First-principles data

According to r2SCAN meta-GGA, an O atom (bonded to 1 Ga and 2 Zn; 2.93 Å from the defect) at interstitial H (charge -1; as H on metal; nearest metals Zn at 1.6 Å, In at 2.0 Å, Zn at 2.5 Å, Zn at 2.5 Å and Ga at 3.0 Å) in amorphous InGaZnO4 (a-InGaZnO4) (remark: not checked against measurements; a learned potential made the glass; usually not the lowest form at this charge; without the cell's charged background, about 0.2 eV higher per unit of positive charge; with the core hole its sign may differ) has an initial-state O 1s core-level binding energy shift relative to the O average in the defect-free film of -0.30 eV and an initial-state O 1s core-level shift (CLS) from the same atom's binding energy in the pristine structure of -0.23 eV.